Simulation summary

We ran PBEsol ΔSCF on r²SCAN+rVV10 geometries on a surface Rh atom (bonded to 9 Rh, and to O of the adsorbate; 0.1 Å above the adsorbate-free surface's top heavy atom) beside intact adsorbed SiMe3(OH) on uncovered (111) face of rhodium (adsorbate coverage of 1.01 per nm²) (remark: its lab check passed, but had no case like this) and found that its Rh 3d5/2 core-level binding energy (CLBE, Fermi-level reference, aligned to one measured peak) is 307.00 eV and its Rh 3d5/2 binding energy shift relative to the substrate peak is -0.22 eV.